{"formula": "Ag2MgS4Sn", "sg": "P-42m, tetragonal", "xc": "r²SCAN", "distance between the nearest tin and sulfur atoms [Å]": 2.42, "distance between the nearest magnesium and sulfur atoms [Å]": 2.46, "distance between the nearest silver and sulfur atoms [Å]": 2.55}
{"formula": "Y2TeSe2", "sg": "Immm", "xc": "r²SCAN+rVV10 and r²SCAN", "electron Fröhlich parameter αe": 1.22, "polaron binding energy E_pol (electron) [meV]": 33, "polaron mass for electrons [mₑ]": 0.51, "mean polar LO phonon energy [meV]": 26}